Au1 Ba6 Mg1 [I4/mmm, tetragonal]
functional: DFT-HSE06
calculated bandgap: 0.00 eV

Cu1 Pd2 Rh2 [Cmcm, orthorhombic]
functional: SevenNet-0 (machine-learned potential)
bulk modulus B: 190 GPa